Calculated properties

Mg3Ir2Ag (P4/mmm, tetragonal) was studied in DFT-PBEsol, where its volume equals 15.5 Å³ per atom.